{"formula": "Ir(111), with a quarter layer of O in fcc hollows (2×2)", "case": "surface Ir atom (bonded to H and 9 Ir; 1.2 Å below the adsorbate-free surface's top heavy atom) beside intact adsorbed C2H6, coverage 0.98 per nm²", "xc": "r2SCAN ΔSCF on r2SCAN+rVV10 geometries", "Ir 4f7/2 BE (vs. E_F, one-point calibration to experiment) [eV]": 60.20, "Ir 4f7/2 CLS relative to the substrate component [eV]": -0.61, "initial-state component of the Ir 4f7/2 binding energy shift with respect to the substrate line [eV]": -0.61, "final-state (screening) contribution to the Ir 4f7/2 binding energy shift from the substrate line [eV]": 0.00}